Formula	Space group	Theory	Volume [Å³ per atom]
trigonal SnMg4SiO8	P3m1	r²SCAN	11.2
rhombohedral AlInO3	R-3	GGA-PBE	10.9